Computed values

formula  symmetry  system  theory  result
Nb$_2$Hf$_7$RbN$_{10}$  R-3m  -  r2SCAN  theoretical density 11.33 g cm⁻³; decomposition energy (negative if stable) 48 meV per atom; cohesive energy E$_c$ 6.95 eV atom⁻¹; density of states at the Fermi level 0.24 per eV per atom
SbAs$_3$Se$_6$  P2$_1$/m  -  HSE06+D3  calculated minimum direct energy gap 1.05 eV; calculated band gap with SOC 0.91 eV; theoretical density 5.76 g cm⁻³; decomposition energy (negative if stable) 23 meV per atom
ZnMgS$_2$  I-42d  -  HSE06  calculated band-gap energy 4.0 eV
PbPd$_5$  R-3m  (0001) slab, slab: large  RPBE  RPBE adsorption energy of H -0.39 eV; RPBE adsorption energy of S -0.63 eV; difference in energy of adsorption (H minus S) at the GGA-RPBE level 0.24 eV
PtNiGe  P4/nmm  (112) slab, spin-restricted  r2SCAN  work function φ 4.9 eV
Rb6ZnAs2Te  R-3m  -  r2SCAN+rVV10  net magnetic moment μ 0.0 μB per atom
Ba$_3$BeV$_4$P$_8$O$_{32}$  P1  -  r2SCAN+U  theoretical density 3.58 g cm⁻³
Ti3Mo2Ru2  R-3m  (02-21) surface  r2SCAN  work function φ 3.5 eV